DFT results

compound; system; functional; remark; result
the reaction AlF2I* → AlFI* + F* on Al/Rh-terminated RhAl(110); -; RPBE//rev-vdW-DF2; "this method puts whole depositions too far uphill; a pose with a barely broken bond is lower"; reaction energy at infinite separation of the adsorbed species 0.40 eV
Pt(111): cyclo[CH(CH3)CH2CH2CH2CH2]* → cyclo[C(CH3)CH2CH2CH2CH2]* + H*; -; rev-vdW-DF2; not checked against measurements; reaction energy at infinite separation of the adsorbed species -0.03 eV
CoSi2(111) (bare, Si-Co-Si termination); "reaction BuSH → SBu* + H* (by S-H scission; BuSH = butanethiol), in-plane cell area 1.10 nm²"; RPBE//r²SCAN+rVV10; not checked against measurements; reaction energy with the products still adsorbed, referenced to the separated reactants -1.08 eV
organosilicate glass (SiCOH) with 25% of the bridging O atoms replaced by CH2 (Si32C16O48H32 supercell); reaction Si-C + HCl → Si-Cl + H-C of one molecule with one Si-C bond, for one 1.87 Å Si–C bond selected for low transition-state energy, attacked Si coordinated by 2 O and 2 C, leaving C by 2 H and 2 Si, at 108°, 108° and 120° to the breaking bond; rev-vdW-DF2 on r²SCAN+rVV10 geometries; "the same calculation in r2SCAN+rVV10 missed its lab check on reaction energies; the glass is a bond-switching model"; ΔEr with respect to the isolated gas molecule and the empty glass host (exothermic if < 0) -0.07 eV
RuO(chd)* → RuO* + chd* on the Ru(0001) surface; chd: 1,3-cyclohexadiene; optB88-vdW//rev-vdW-DF2; this method puts whole depositions too far uphill; reaction energy at infinite separation of the adsorbed species 0.20 eV
elementary step AlCl₂I* → AlClI* + Cl* on the Al-terminated (110) surface of γ-TiAl; -; rev-vdW-DF2; this method puts whole depositions too far uphill; reaction energy at infinite separation of the adsorbed species 0.12 eV
amorphous HfO2 with 6.7×10¹⁴ OH/cm²; "reaction [C4H9S]* + HfCp(NMe2)3 → NMe2* + [C4H9S]Hf(C5H5)(NMe2)2 (HfCp(NMe2)3 = (cyclopentadienyl)tris(dimethylamido)hafnium) at a full inhibitor layer of butanethiol (bound by BuSH + OH* → C4H9S* + H2O; 3.3 per nm²), in-plane cell area 1.19 nm²"; r²SCAN+rVV10; "not checked against measurements; one patch of a glass that a learned potential made"; "reaction energy with the products still adsorbed, referenced to the separated reactants -0.39 eV; reaction energy from the separated reactants to the separated products 0.04 eV"
*CH3C(CH)(CH3)NH2 → *CH3C(C)(CH3)NH2 + *H over Co(0001); -; RPBE//rev-vdW-DF2; not checked against measurements; reaction energy at infinite separation of the adsorbed species -0.20 eV